Computed values

With DFT (PBEsol), we obtain for AgO (silver oxide) in P4₂/mmc a unit cell dimension a of 3.227 angstrom, a lattice parameter c of 5.477 angstrom, a mass density of 7.214 g/cc, a ⟨dNN⟩ of 2.116 angstrom, a shortest bond length from Ag to its first coordination sphere of 2.116 angstrom and a d_max from Ag to its first coordination shell of 2.116 angstrom. In experiments on AgO (monoclinic, P21/c), the density is 7.713 g/cm³ (298 K, X-ray density).
With DFT (PBE), we obtain for RuCoNiGe₆ (ruthenium cobalt nickel germanide) in P3m1 a mean density of states in a window of roughly ±0.2 eV centred on EF of 0.486 states/eV per atom.
Calculations on Li4NaF5 in I4/mmm with mBJ yield a CBM effective mass of 0.83 m_0.
With DFT (r2SCAN), we obtain for alpha-Si₃N₄ in P31c (remark: doubtful: it includes the strain energy of another functional's geometry) a ΔHf of -1.33 eV per atom. In the lab, it shows a formation enthalpy of -850.9 kJ/mol (α).